Calculated properties

* monoclinic ZrO2, Zr self-interstitial, charge +1, spin 1/2, about C1 symmetry, nucleus: Zr with 7 O at 2.05 to 2.28 Å, 5.32 Å from the atom with the most spin: PBEsol on HSE06 geometries (remark: hardly checked against measurements for such a metal; much of the isotropic part may be the PAW potential's error; the isotropic part is numerically unsure by about 3 MHz; the orbital term is left out, and may be large; the isotropic part lacks core polarization) ⁹¹Zr isotropic hyperfine coupling constant -7.10 MHz